Simulation summary

[DFT (r2SCAN)] tetragonal Zr-Ti-Co compound ZrTi₂Co₃ (P4/mmm): volume scaling exponent of the magnetic moment = 1.97, bulk modulus (K) = 148 GPa
[r2SCAN+rVV10] orthorhombic C₂H₂ClN₃ (Pca2₁): G = 9.2 GPa, Young's modulus E = 23.4 GPa, Poisson ratio = 0.27, mass density = 1.84 g/cc, bulk modulus (K) = 14.0 GPa, universal elastic anisotropy (A_U) = 4.4
[DFT (r2SCAN)] Y3CoGa3 (C2/m): largest magnetic moment from the spin density integrated over an atomic sphere = 1.54 μ_B
[DFT (r2SCAN)] monoclinic Sc₆C₂NS₃ (C2/m): average Bader volume of Sc = 9.7 Å3, average Bader volume of C = 17.8 Å3, average Bader volume of N = 16.0 Å3, average Bader volume of S = 22.9 Å3